Simulation summary

Q: What does rev-vdW-DF2//r²SCAN+rVV10 give for the reaction O-H* + HfCl4 → O-HfCl3* + HCl at a full inhibitor layer of aniline (bound by aniline + OH* → C6H6N* + H2O; 4.6 per nm²), less one molecule per cell, on (-111) facet of monoclinic HfO2 bearing 2.3 terminal and 2.3 bridging hydroxyl (OH) groups per square nanometer (cell footprint 1.31 nm²) (remark: not checked against measurements)?
A: The ΔE_TS (vs. separated reactants) is 0.51 eV, the reaction barrier from the adsorbed state is 1.06 eV, the ΔE‡ shift of the TS level by the inhibitor (inhibited − uninhibited, best site on each) is 2.47 eV, the reaction energy from the separated reactants to the adsorbed products is 0.46 eV and the reaction energy including product desorption, relative to the separated reactants is -0.15 eV.

Task: estimate the rev-vdW-DF2//r²SCAN+rVV10 result for the reaction [C6H6N]* + Ru(EtCp)(dmpd) → dmpd* + [C6H6N]Ru(EtCp) (Ru(EtCp)(dmpd) = (2,4-dimethylpentadienyl)(ethylcyclopentadienyl)ruthenium) at a full inhibitor layer of aniline (bound by aniline → C6H6N* + ½ H2; 5.4 per nm²) on clean (111) surface of copper (cell footprint 1.48 nm²) (remark: not checked against measurements; a surface atom is drawn up, over an unknown barrier; from a constrained structure, not a true saddle).
Answer: ΔE_TS (vs. separated reactants) 3.36 eV and reaction barrier from the adsorbed state 3.82 eV

Q: What does rev-vdW-DF2//r²SCAN+rVV10 give for the reaction Ru(acac)2(CO)2 → Ru(acac)2(CO)* + CO* (Ru(acac)2(CO)2 = bis(acetylacetonato)dicarbonylruthenium) at a full inhibitor layer of acetylacetone (enol) (bound by Hacac → C5H7O2* + ½ H2; 2.5 per nm²) on clean (0001) surface of ruthenium (cell footprint 1.57 nm²) (remark: not checked against measurements; a higher saddle may lie on the way; from a constrained structure, not a true saddle)?
A: The ΔE_TS (vs. separated reactants) is 0.70 eV, the reaction barrier from the adsorbed state is 1.35 eV and the ΔE‡ shift of the TS level by the inhibitor (inhibited − uninhibited, best site on each) is 3.70 eV.

Task: estimate the transition-state theory on rev-vdW-DF2//r²SCAN+rVV10 result for the reaction Ru(tmm)(CO)3 → Ru(tmm)(CO)2* + CO (Ru(tmm)(CO)3 = tricarbonyl(trimethylenemethane)ruthenium) at a full inhibitor layer of bis(dimethylamino)dimethylsilane (bound by SiMe2(NMe2)2 + H* → SiC4H12N* + C2H7N; 0.7 per nm²) on methylated a-SiO2 representing SiOCH, with surface densities of 2.8 nm⁻² for Si-CH3 and 1.4 nm⁻² for OH (1.45 nm² supercell, gas pressure 10 Pa) (remark: not checked against measurements; a spectator ligand has slipped on or left its metal; from a constrained structure, not a true saddle; one patch of a glass that a learned potential made; the constraint may raise the top; the slab may have a lower form; the true top may be higher; with estimated vibrations).
Answer: base-10 logarithm of the per-site net rate in s⁻¹ at 150 °C, assuming no competing reactions -25.6, base-10 logarithm of the per-site net rate in s⁻¹ at 250 °C, assuming no competing reactions -20.8 and base-10 logarithm of the per-site net rate in s⁻¹ at 350 °C, assuming no competing reactions -17.6

Q: What does rev-vdW-DF2//r²SCAN+rVV10 give for bis(ethylcyclopentadienyl)ruthenium adsorbed on a full inhibitor layer of butylphosphonic acid (bound by BuPO3H2 → PC4H10O3* + ½ H2; 5.4 per nm²) on bare Co(0001) (1.47 nm² cell) (remark: not checked against measurements)?
A: The adsorption energy of the intact molecule, negative when bound is -0.44 eV.

Task: estimate the r²SCAN+rVV10 result for HfCl4 adsorbed on a full inhibitor layer of phenol (bound by phenol → C6H5O* + ½ H2; 2.7 per nm²) on bare W(110) (1.48 nm² cell) (remark: not checked against measurements).
Answer: adsorption energy of the intact molecule, negative when bound -0.82 eV

Task: estimate the transition-state theory on HSE06-D3(BJ)//r²SCAN+rVV10 result for the reaction [C6H7N]* + HfCl4 → [C6H7N]·HfCl4 at a full inhibitor layer of aniline (bound by aniline → aniline*; 0.9 per nm²) on non-crystalline Al2O3 with an areal fluorine density of 7.2 atoms nm⁻² (1.11 nm² supercell, gas pressure 10 Pa) (remark: not checked against measurements; no saddle was found; one patch of a glass that a learned potential made; the products lie above the transition state; the slab has a lower form; with estimated vibrations).
Answer: base-10 logarithm of the per-site net rate in s⁻¹ at 150 °C, assuming no competing reactions -11.9, base-10 logarithm of the per-site net rate in s⁻¹ at 250 °C, assuming no competing reactions -6.4 and base-10 logarithm of the per-site net rate in s⁻¹ at 350 °C, assuming no competing reactions -4.4

Task: estimate the transition-state theory on optB88-vdW//r²SCAN+rVV10 result for bis(cyclopentadienyl)nickel adsorbed on a full inhibitor layer of butanethiol (bound by BuSH → C4H9S* + ½ H2; 5.6 per nm²), less one molecule per cell, on clean TiN(100) (cell footprint 1.78 nm²) (remark: not checked against measurements; the reference layer relaxed to a lower form; with estimated vibrations).
Answer: common logarithm of k_des in s⁻¹ for the molecularly adsorbed species leaving intact at 150 °C 10.3, common logarithm of k_des in s⁻¹ for the molecularly adsorbed species leaving intact at 250 °C 11.5 and common logarithm of k_des in s⁻¹ for the molecularly adsorbed species leaving intact at 350 °C 12.3

Task: estimate the transition-state theory on ωB97M-V//r²SCAN+rVV10 result for the reaction Ru(PhEt)(Et-chd) → Ru(PhEt)* + Et-chd (Ru(PhEt)(Et-chd) = (1-ethyl-1,4-cyclohexadiene)(ethylbenzene)ruthenium) on amorphous Si3N4 with 4.3 F and 4.3 NH per nm² (1.16 nm² cell, gas at 10 Pa) (remark: r2SCAN+rVV10 missed its lab check on sticking probabilities; a higher saddle may lie on the way; a lower path may exist; an approximate top, which may be no true saddle; its edge-sharing tetrahedra may be unusually reactive; one patch of a glass that a learned potential made; the slab has a lower form).
Answer: log10(k_rev/s⁻¹) at 250 °C 0.3 and log10 of the reactive sticking coefficient at 250 °C -15.2

Task: estimate the transition-state theory on HSE06-D3(BJ)//r²SCAN+rVV10 result for the reaction O-H* + HfCp(NMe2)3 → O-Hf(NMe2)3* + CpH (HfCp(NMe2)3 = (cyclopentadienyl)tris(dimethylamido)hafnium) on (0001)-oriented hexagonal La2O3 with a hydroxyl-terminated surface carrying 10.0 OH sites per nm² (1.20 nm² supercell, gas pressure 10 Pa) (remark: r2SCAN+rVV10 missed its lab check on sticking probabilities; a lower path may exist; includes a rearrangement of the surface; other bonds change too; the slab has a lower form; the surface has many forms, and lower ones may exist; with estimated vibrations).
Answer: log10 of the rate constant from the adsorbed state in s⁻¹ at 250 °C 6.6

Task: estimate the transition-state theory on r²SCAN+rVV10 result for bis(ethylbenzene)molybdenum adsorbed on a full inhibitor layer of butylphosphonic acid (bound by BuPO3H2 → PC4H10O3* + ½ H2; 5.9 per nm²), less one molecule per cell, on clean (110) surface of molybdenum (1.54 nm² supercell, gas pressure 10 Pa) (remark: not checked against measurements; the reference layer relaxed to a lower form; with estimated vibrations).
Answer: log10 of the equilibrium site occupancy (fraction of sites) by the intact molecule at 250 °C, neglecting reactions -9.5